First-principles data

Within rev-vdW-DF2, AlCl3 adsorbed on bare Cu(110) (coverage 0.93 per nm², intact) (remark: the same calculation in r2SCAN+rVV10 missed its lab check) is found to have an adsorption energy relative to ½ Al2Cl6 of -1.39 eV.

Within rev-vdW-DF2//r²SCAN+rVV10, the reaction As2(g) → As2* (adsorption of a growth species) on H-covered, 2×2-reconstructed InP(001) surface (one H on each dimer, 1.39 nm² cell) (remark: not checked against measurements) is found to have an energy of adsorption (negative when energetically favourable) of -0.85 eV.

Within vdW-DF2, AlMe3 adsorbed on TiN(111), with a full layer of F in the places of the next N (coverage 1.08 per nm², intact) (remark: not checked against measurements; an idealized termination) is found to have an adsorption energy relative to ½ Al2Me6 of -0.26 eV.

Within BEEF-vdW on rescaled rev-vdW-DF2 geometries, Cl adsorbed on Ru(0001) (1.7 Cl atoms/nm², most stable site) (remark: the same calculation in rev-vdW-DF2 missed its lab check on pure metals) is found to have an adsorption energy (Cl taken from gaseous HCl minus ½ H2, negative if exothermic) of -1.45 eV.

Within r²SCAN+rVV10, one H2 molecule on free-standing monolayer 1H-WS2 with two S vacancies, one in each face and as close as they can be (remark: r2SCAN+rVV10 missed its lab check on the few such cases measured; the molecule can also react with the sheet) is found to have an E_ads (physisorption, negative = bound) of -0.067 eV.

The reaction GaH(g) → GaH* (adsorption of a growth species) on clean AlN(10-10) (1.23 nm² cell) was studied in r²SCAN+rVV10 (remark: not checked against measurements), where its energy of adsorption (negative when energetically favourable) equals -2.53 eV.

Within r²SCAN+rVV10, one HF molecule on free-standing monolayer 1H-WSe2 with two Se vacancies, one in each face and as close as they can be (remark: r2SCAN+rVV10 missed its lab check on the few such cases measured; the molecule can also react with the sheet) is found to have an E_ads (physisorption, negative = bound) of -0.330 eV.

Within BEEF-vdW on rescaled rev-vdW-DF2 geometries, atomic O on the Al-terminated θ-CuAl2(001) surface (1.4 O atoms/nm², most stable site) (remark: the same calculation in rev-vdW-DF2 missed its lab check on pure metals) is found to have a ΔE_ads for H2O(g) + * → O* + H2(g) (negative if exothermic) of -2.02 eV.